First-principles data

In5AlN6 [P3m1], neutral vacancy on the N sublattice (site 5 of 6), 36-atom simulation cell, with respect to the elemental phases by DFT (PBEsol) => E_f 1.57 eV
MgO [Fm-3m], neutral Li interstitial, O-rich environment, 54 atoms per supercell by rVV10 => E_f 4.89 eV
Pb3ZrTi2O9 [Pmm2], neutral vacancy on the O sublattice (site 5 of 6), 30-atom simulation cell, with respect to the elemental phases by DFT (PBE) => E_f 5.20 eV
MoW3S8 [Imm2], neutral vacancy on the W sublattice (site 1 of 2), 24-atom simulation cell, with respect to the elemental phases by PBE+D3(BJ) => E_f 6.67 eV
MAX-phase Cr2CGe, neutral H interstitial, 32-atom simulation cell, with respect to the elemental phases by DFT (PBEsol) => E_f 0.98 eV
CdScInO4 [R3m], neutral native Sc interstitial, 28-atom simulation cell, with respect to the elemental phases by DFT (PBE) => E_f -1.53 eV
ScInAlN3 [P3m1], neutral Al vacancy, 24-atom cell, from the pure elements by DFT-LDA (remark: doubtful: it includes the strain energy of another functional's geometry) => E_f 7.92 eV
Sc4IrCuAl2 [R-3m], neutral vacancy on the Al sublattice, biaxial ε∥ = +0.5% in (0001) ({111} in cubic indices), 32 atoms/cell, μi from the pure elements by DFT (PBE) => E_f 1.07 eV
Sb2SSeI2 [Pmn21], neutral vacancy on the I sublattice (site 1 of 2), 24-atom simulation cell, with respect to the elemental phases by PBE+D3(BJ) => E_f 2.26 eV
Ta3MoSe8 [P1], neutral vacancy on the Ta sublattice (site 3 of 3), 24-atom simulation cell, with respect to the elemental phases by PBE+D3(BJ) => E_f 4.01 eV
SnGeO4 [Cmmm], neutral vacancy on the O sublattice (next to 2 Ge and 1 Sn), 24-atom simulation cell, with respect to the elemental phases by LAK (remark: doubtful: it includes the strain energy of another functional's geometry) => E_f 4.61 eV
HfZr2MoB8 [Pmmm], neutral Mo-on-Zr antisite (site 1 of 2), 24-atom simulation cell, with respect to the elemental phases by SevenNet-l3i5 (machine-learned potential) => E_f 2.10 eV
MgZn2O3 [P3m1], neutral vacancy on the Zn sublattice (site 2 of 4), 36-atom simulation cell, with respect to the elemental phases by revPBE (remark: doubtful: it includes the strain energy of another functional's geometry) => E_f 5.25 eV
WSeTe [P63mc], neutral vacancy on the Se sublattice, 24-atom simulation cell, with respect to the elemental phases by rVV10 => E_f 3.19 eV
ScGaN2 [R-3m], neutral vacancy on the N sublattice, biaxial ε∥ = +1% in (0001) ({111} in cubic indices), 28 atoms/cell, μi from the pure elements by DFT (PBE) => E_f 3.10 eV
InAl3N3P [Cm], neutral In-on-Al antisite (site 1 of 3), 24-atom simulation cell, with respect to the elemental phases by PBE+D3 (remark: doubtful: it includes the strain energy of another functional's geometry) => E_f 1.78 eV